Simulation summary

## reactant complex of the gas-phase oxidative addition Ru(cod)(CO)2 + CH3CH2I → Ru(C2H5)(cod)I(CO)2, singlet; cod: 1,5-cyclooctadiene
ωB97M-V//ωB97X-D3(BJ) results
remark: not checked against measurements
enthalpy minus the summed enthalpies of the isolated reactants, all at 298 K: -70.6 kJ mol⁻¹

## reactant-complex minimum on the gas-phase potential energy surface for the protolysis RuF5 + HN(CH3)2 → Ru(N(CH3)2)F4 + HF, quartet
PW6B95-D3(BJ)//ωB97X-D3(BJ) results
remark: not checked against measurements
enthalpy minus the summed enthalpies of the isolated reactants, all at 298 K: -240.6 kJ mol⁻¹

## product complex of the gas-phase ligand exchange Ta((CH3)3CN)(N(CH3)2)3 + Al(CH3)2Cl → Ta((CH3)3CN)(N(CH3)2)2Cl + Al(N(CH3)2)(CH3)2, singlet
r²SCAN-D4//ωB97X-D3(BJ) results
remark: not checked against measurements
enthalpy minus the summed enthalpies of the isolated reactants, all at 298 K: -190.2 kJ mol⁻¹

## reactant complex (RC) of the oxidative addition RhCl(PF3)(g) + SiHCl3(g) → RhH(SiCl3)Cl(PF3)(g), triplet
ωB97M-V//ωB97X-D3(BJ) results
remark: not checked against measurements
enthalpy minus the summed enthalpies of the isolated reactants, all at 298 K: -48.4 kJ mol⁻¹

## the reactant complex of the gas-phase protolysis Al(C2H5)2I + HI → Al(C2H5)I2 + C2H6, singlet
PW6B95-D3(BJ)//ωB97X-D3(BJ) results
remark: not checked against measurements
enthalpy minus the summed enthalpies of the isolated reactants, all at 298 K: -27.7 kJ mol⁻¹

## an intermediate of the gas-phase ligand exchange ZrF4 + SiH2Cl2 → ZrHF3 + SiHCl2F, singlet, with both the old and the new bonds
ωB97M-V//ωB97X-D3(BJ) results
remark: not checked against measurements
enthalpy minus the summed enthalpies of the isolated reactants, all at 298 K: 64.4 kJ mol⁻¹

## intermediate in the gas-phase ligand-exchange reaction ReF6 + BCl3 → ReClF5 + BCl2F, doublet, with both the old and the new bonds
PW6B95-D3(BJ)//ωB97X-D3(BJ) results
remark: not checked against measurements; strong spin-orbit coupling is left out
enthalpy minus the summed enthalpies of the isolated reactants, all at 298 K: 45.7 kJ mol⁻¹

## the reactant complex of the gas-phase protolysis WOF4 + H2O2 → WO(OOH)F3 + HF, singlet
PW6B95-D3(BJ)//ωB97X-D3(BJ) results
remark: not checked against measurements
enthalpy minus the summed enthalpies of the isolated reactants, all at 298 K: -62.8 kJ mol⁻¹